{"formula": "solid C3H6AsN (SMILES C[As](C)C#N)", "case": "crystal of discrete molecules packed in P-1, 2 f.u. in the primitive cell", "xc": "rev-vdW-DF2", "remark": "this method missed its lab check on differences between like compounds; melting and decomposition are ignored; the crystal's vibrations may need more k-points; this functional's sublimation energies depend on the pseudopotentials", "decimal logarithm of the saturated vapour pressure in Pa at -25 °C": -0.1, "decimal logarithm of the saturated vapour pressure in Pa at 25 °C": 2.4, "decimal logarithm of the saturated vapour pressure in Pa at 75 °C": 4.1, "sublimation point at 1 Torr [K]": 292}
{"formula": "solid Bi(C15H39N4Si3) (C15H39N4Si3 has SMILES C[Si](C)(C)[N-]CCN(CC[N-][Si](C)(C)C)CC[N-][Si](C)(C)C)", "case": "molecular crystal, space group R-3, 2 formula units per primitive cell", "xc": "rev-vdW-DF2", "remark": "this method missed its lab check on differences between like compounds; melting and decomposition are ignored; this method overstates metal-organics' vapor pressures, on average over tenfold; this functional's sublimation energies depend on the pseudopotentials", "decimal logarithm of the saturated vapour pressure in Pa at 25 °C": -4.9, "decimal logarithm of the saturated vapour pressure in Pa at 100 °C": -0.1, "decimal logarithm of the saturated vapour pressure in Pa at 150 °C": 2.1, "decimal logarithm of the saturated vapour pressure in Pa at 200 °C": 3.9, "sublimation point at 1 Torr [K]": 423}
{"formula": "solid B3N9Cl6 (SMILES N#[N+]N1[B-](Cl)(Cl)N([N+]#N)[B-](Cl)(Cl)N([N+]#N)[B-]1(Cl)Cl)", "case": "crystal of discrete molecules packed in P21/c, 4 f.u. in the primitive cell", "xc": "PBE0-D4//rev-vdW-DF2", "remark": "the same calculation in rev-vdW-DF2 missed its lab check on differences between like compounds; melting and decomposition are ignored; a very soft mode may overstate the entropy and pressure", "decimal logarithm of the saturated vapour pressure in Pa at 0 °C": 0.3, "decimal logarithm of the saturated vapour pressure in Pa at 25 °C": 1.7, "decimal logarithm of the saturated vapour pressure in Pa at 50 °C": 3.0, "decimal logarithm of the saturated vapour pressure in Pa at 100 °C": 4.9, "sublimation point at 1 Torr [K]": 306}
{"formula": "solid In2(C7H17N2O)2(Me)4 (C7H17N2O has SMILES CN(C)CC([O-])CN(C)C)", "case": "molecular crystal in P-1, 1 formula unit in the primitive cell, disorder replaced by one ordered configuration", "xc": "rev-vdW-DF2", "remark": "this method missed its lab check on differences between like compounds; melting and decomposition are ignored; this method overstates metal-organics' vapor pressures, on average over tenfold; a very soft mode may overstate the entropy and pressure; this functional's sublimation energies depend on the pseudopotentials", "decimal logarithm of the saturated vapour pressure in Pa at 150 °C": 0.2}
{"formula": "solid Cr(C8H11N)(CO)3 (C8H11N has SMILES CN(C)c1ccccc1)", "case": "crystal of discrete molecules packed in P-1, 4 f.u. in the primitive cell", "xc": "PBE0-D4//rev-vdW-DF2", "remark": "the same calculation in rev-vdW-DF2 missed its lab check on differences between like compounds; melting and decomposition are ignored; this method overstates metal-organics' vapor pressures, on average over tenfold", "decimal logarithm of the saturated vapour pressure in Pa at 25 °C": -2.5, "decimal logarithm of the saturated vapour pressure in Pa at 100 °C": 1.2, "decimal logarithm of the saturated vapour pressure in Pa at 150 °C": 3.0, "decimal logarithm of the saturated vapour pressure in Pa at 200 °C": 4.3, "sublimation point at 1 Torr [K]": 397}
{"formula": "solid In(C9H19N)(C3HF6O)3 (C9H19N has SMILES CC1(C)CCCC(C)(C)N1, C3HF6O has SMILES [O-]C(C(F)(F)F)C(F)(F)F)", "case": "crystal of discrete molecules packed in P21/c, 4 f.u. in the primitive cell", "xc": "r2SCAN-D4//rev-vdW-DF2", "remark": "the same calculation in rev-vdW-DF2 missed its lab check on differences between like compounds; melting and decomposition are ignored; this method overstates metal-organics' vapor pressures, on average over tenfold; a very soft mode may overstate the entropy and pressure", "decimal logarithm of the saturated vapour pressure in Pa at 75 °C": 0.7}
{"formula": "solid Cu3(C9H24N3Si2)2(hmds) (C9H24N3Si2 has SMILES CN(C)C(=N[Si](C)(C)C)[N-][Si](C)(C)C)", "case": "crystal of discrete molecules packed in C2/c, 2 f.u. in the primitive cell", "xc": "r2SCAN-D4//rev-vdW-DF2", "remark": "the same calculation in rev-vdW-DF2 missed its lab check on differences between like compounds; melting and decomposition are ignored; this method overstates metal-organics' vapor pressures, on average over tenfold", "decimal logarithm of the saturated vapour pressure in Pa at 25 °C": -7.5, "decimal logarithm of the saturated vapour pressure in Pa at 200 °C": 2.3, "decimal logarithm of the saturated vapour pressure in Pa at 250 °C": 3.9, "decimal logarithm of the saturated vapour pressure in Pa at 300 °C": 5.2, "sublimation point at 1 Torr [K]": 467}
{"formula": "solid Mn(C10H27Si3)(C9H21Si2) (C10H27Si3 has SMILES C[Si](C)(C)[C-]([Si](C)(C)C)[Si](C)(C)C, C9H21Si2 has SMILES C[Si](C)(C)C=C[CH-][Si](C)(C)C)", "case": "molecular crystal, space group P-1, 2 formula units per primitive cell", "xc": "rev-vdW-DF2", "remark": "this method missed its lab check on differences between like compounds; melting and decomposition are ignored; this method overstates metal-organics' vapor pressures, on average over tenfold; this functional's sublimation energies depend on the pseudopotentials", "decimal logarithm of the saturated vapour pressure in Pa at 25 °C": -5.8, "decimal logarithm of the saturated vapour pressure in Pa at 125 °C": 0.2, "decimal logarithm of the saturated vapour pressure in Pa at 175 °C": 2.2, "decimal logarithm of the saturated vapour pressure in Pa at 225 °C": 3.7, "sublimation point at 1 Torr [K]": 447}
{"formula": "solid Y2(OtBu)2(C5H5)4", "case": "hypothetical molecular crystal isostructural with its erbium counterpart, space group P21/c, 2 formula units per primitive cell", "xc": "r2SCAN+rVV10//rev-vdW-DF2", "remark": "the same calculation in rev-vdW-DF2 missed its lab check on differences between like compounds; melting and decomposition are ignored; a very soft mode may overstate the entropy and pressure", "decimal logarithm of the saturated vapour pressure in Pa at 25 °C": -12.7, "decimal logarithm of the saturated vapour pressure in Pa at 200 °C": -1.0, "decimal logarithm of the saturated vapour pressure in Pa at 250 °C": 0.8, "decimal logarithm of the saturated vapour pressure in Pa at 300 °C": 2.4, "sublimation point at 1 Torr [K]": 564}
{"formula": "solid Hf(C9H19O4Si2)2(OSiMe3)2 (C9H19O4Si2 has SMILES C[Si](C)(C)OC(=O)C=C([O-])O[Si](C)(C)C)", "case": "molecular crystal, space group C2/c, 2 formula units per primitive cell, hypothetical packing copied from the Zr analogue", "xc": "rev-vdW-DF2", "remark": "this method missed its lab check on differences between like compounds; melting and decomposition are ignored; this method overstates metal-organics' vapor pressures, on average over tenfold; this functional's sublimation energies depend on the pseudopotentials", "decimal logarithm of the saturated vapour pressure in Pa at 25 °C": -6.0, "decimal logarithm of the saturated vapour pressure in Pa at 100 °C": -0.3, "decimal logarithm of the saturated vapour pressure in Pa at 150 °C": 2.4, "decimal logarithm of the saturated vapour pressure in Pa at 200 °C": 4.5, "sublimation point at 1 Torr [K]": 418}
{"formula": "solid Fe(C5H4Me)2", "case": "crystal of discrete molecules packed in P21/c, 4 f.u. in the primitive cell", "xc": "rev-vdW-DF2", "remark": "this method missed its lab check on differences between like compounds; melting and decomposition are ignored; this method overstates metal-organics' vapor pressures, on average over tenfold; this functional's sublimation energies depend on the pseudopotentials", "decimal logarithm of the saturated vapour pressure in Pa at 25 °C": 0.1, "decimal logarithm of the saturated vapour pressure in Pa at 75 °C": 2.2, "decimal logarithm of the saturated vapour pressure in Pa at 125 °C": 3.9, "sublimation point at 1 Torr [K]": 345}